According to B3LYP-D4/C-PCM, the second transition state in the aqueous cleavage of the Ge-Ge bond of Ge(SiH3)2(OH)-GeH3 (a cluster model of SiGe) by OH⁻ (3 further explicit waters, etchant at 1 mol/L, associative path; at this point: Ge-Ge breaks) has a r(Ge–Ge_leaving) of 2.916 Å and a magnitude of the imaginary wavenumber of 96 cm^-1. According to B3LYP-D4/C-PCM, the second transition state in the aqueous cleavage of the Ge-Ge bond of Ge(GeH3)(OH)2-GeH3 (a cluster model of germanium) by OH⁻ (3 further explicit waters, etchant at 1 mol/L, associative path; at this point: Ge-Ge breaks) has a r(Ge–Ge_leaving) of 3.140 Å and a magnitude of the imaginary wavenumber of 81 cm^-1.